Computed values

amorphous Si44Al34Mg22 oxide was studied in r²SCAN (remark: a learned potential made the glass), where its formation energy equals -2.984 eV/atom.